| crystal | system | method | remark | result |
|---|---|---|---|---|
| α-cristobalite SiO2(101) with 4.9 single silanols per nm² | band of the antisymmetric Si-O stretch of O bonded to two Si (one mode per cell) at the reacting site after the step O-SiH2I* + H2O → O-SiH2(OH)* + HI (earlier: SiH2I2 binds at O-H and loses I as HI), 1.6 nm² cell | DFT-PBEsol | the product may have lower forms | ⟨d⟩ of the stretching bonds 1.620 Å |
| (2×1)-reconstructed Si(100) surface with each dimer atom capped by a single H | band of the antisymmetric C-H stretch of CH3 bonded to N (the higher in wavenumber of 2 such; one mode per cell) at the reacting site after the step Si-H* + Hf(NEtMe)4 → Si-Hf(NEtMe)3* + HNEtMe, A_cell = 1.2 nm² | rev-vdW-DF2 | the product may have lower forms | ⟨d⟩ of the stretching bonds 1.102 Å |
| Ge(110) covered with hydrogen except at the reacting site | band of the Ge-H stretch of GeH bonded to three Ge (one mode per cell) at the reacting site before the step PH3(g) → PH2* + H* (at two bonded surface atoms (bare Ge and bare Ge)), A_cell = 1.4 nm² | rev-vdW-DF2 | - | ⟨d⟩ of the stretching bonds 1.566 Å |
| α-Al2O3(0001) (hydroxylated, bridging OH: 15.3 nm⁻²) | band of the antisymmetric Mo-F stretch of F bonded to Mo (mixed with the skeletal bend at Al bonded to six O; one mode per cell) at the reacting site after the step O-H* + O-MoF5* → (O)2MoF4* + HF (earlier: MoF6 binds at O-H and loses F as HF), A_cell = 1.4 nm² | rev-vdW-DF2 | the product may have lower forms | ⟨d⟩ of the stretching bonds 1.939 Å |
| clean Si0.75Ge0.25(001)-2×1 | band of the antisymmetric Si-H stretch of SiH3 bonded to Si (one mode per cell) at the reacting site after the step SiH4(g) → SiH3* + H* (at the two atoms of one dimer (bare Si and bare Si)), A_cell = 2.4 nm² | DFT-PBEsol | the product may have lower forms | ⟨d⟩ of the stretching bonds 1.499 Å |
| (0001) face of beta-Si3N4 carrying 6.0 NH2 sites and 6.0 NH sites per nm² | band of the symmetric N-C stretch of CH3 bonded to N (mixed with the rock of CH3 bonded to N; 3 modes per cell) at the reacting site after the step N-H* + Hf(NMe2)4 → N-Hf(NMe2)3* + HNMe2, A_cell = 1.5 nm² | r2SCAN+rVV10 | the product may have lower forms | ⟨d⟩ of the stretching bonds 1.449 Å; k_∥ (Cartesian, interatomic, along the bond) 19.8 eV/Å²; band composition (share of the assigned motion) 48 % |
| OH/H-terminated GaAs(110) (one OH on each surface Ga, one H on each surface As) | band of the As-H stretch of AsH bonded to three Ga (6 modes per cell), A_cell = 1.4 nm² | r2SCAN+rVV10 | - | ⟨d⟩ of the stretching bonds 1.507 Å; k_∥ (Cartesian, interatomic, along the bond) 17.5 eV/Å² |
| hydroxyl-terminated monoclinic HfO2(-111) with 2.3 terminal and 2.3 bridged OH per nm² | band of the O-H stretch of hydrogen-bonded OH bonded to two Hf (3 modes per cell), A_cell = 1.3 nm² | r2SCAN+rVV10 | - | ⟨d⟩ of the stretching bonds 0.997 Å; k_∥ (Cartesian, interatomic, along the bond) 34.0 eV/Å²; H-bond contact distance between H and O 1.73 Å |
| NH2/H-terminated AlN(10-10) (one NH2 on each surface Al, one H on each surface N) | band of the symmetric N-H stretch of weakly hydrogen-bonded NH2 bonded to Al (4 modes per cell) at the reacting site after the step N-H* + MoO2Cl2 → N-MoO2Cl* + HCl, A_cell = 0.9 nm² | r2SCAN+rVV10 | the product may have lower forms | ⟨d⟩ of the stretching bonds 1.016 Å; k_∥ (Cartesian, interatomic, along the bond) 40.1 eV/Å²; hydrogen-bond length from H to N or O 2.33 Å |
| H/4H-SiC(0001) (1 ML, Si on-top sites) | band of the Si-H stretch of SiH bonded to three C (5 modes per cell) at the reacting site before the step Si-H* + HfCl4 → Si-HfCl3* + HCl, A_cell = 1.0 nm² | DFT-PBEsol | - | ⟨d⟩ of the stretching bonds 1.505 Å |